compound & space group & system & functional & remark & result \\
\hline
Y2Ir2O7 & Fd-3m & S substituting for O (next to 2 Ir), 1 in 28 & DFT-PBEsol & - & substitution energy 3.02 eV \\
SnCdRb2Te4 & No. 121 & (100) face, 8.8 Å film & DFT-r2SCAN & - & calculated lowest direct band-gap energy E_dir 1.683 eV \\
Al3Rh & No. 136 & Al-site Ga (2-fold site), 1 in 24 & HISS & - & D(E) averaged from about 0.4 eV below to about 0.4 eV above E_F 0.146 states/eV per atom \\
AgIBr2 & No. 12 & (100) face, 3.7 Å film & DFT-HSE06 & - & surface formation energy 0.05 J m⁻² \\
Ru2TaTi3 & No. 123 & Ta-site Mo, 1 in 4 & DFT-r2SCAN & - & substitution energy 0.06 eV \\
Ru5Zr4Y & No. 123 & Y-site Hf, 1 in 4 & MS0 & doubtful: it includes the strain energy of another functional's geometry & substitution energy -0.71 eV \\
Ga2BaSi2 & No. 63 & neutral O at an interstitial site, 30-atom cell & DFT-r2SCAN & - & D(E) averaged from about 0.4 eV below to about 0.4 eV above E_F 0.140 states/eV per atom \\
GaCoRuV & No. 216 & (110) face, 6.2 Å film & DFT-r2SCAN & doubtful & calculated bandgap energy 0.00 eV \\